Task: estimate the RPBE on rescaled r2SCAN geometries result for a free-standing wire, 1.17 nm across and running along [100], of AlRu in Pm3̄m (24 atoms/cell, cell formula Al₁₂Ru₁₂) (remark: functionals differ widely on its moments).
Answer: largest atomic magnetic moment 0.53 μB, lowest atomic magnetic moment (negative if opposed to the largest) -0.02 μB and net sum of the atomic magnetic moments (per 24-atom cell) 1.13 μB

Q: What does RPBE on rescaled r2SCAN geometries give for a free-standing 0.67 nm thick (110) film of Rh in Fm-3m (5 atomic layers, with 9.8 H atoms/nm² adsorbed in an ordered layer on the top face) (remark: functionals differ widely on its moments)?
A: The largest atomic magnetic moment is 0.00 μB.

Task: estimate the RPBE on rescaled PBEsol geometries result for a free-standing wire, 0.48 nm across and running along [100], of Co in Fm3̄m (6-atom repeat unit).
Answer: largest atomic magnetic moment 1.91 μB, lowest atomic magnetic moment (negative if opposed to the largest) 1.82 μB and net sum of the atomic magnetic moments (per 6-atom cell) 11.28 μB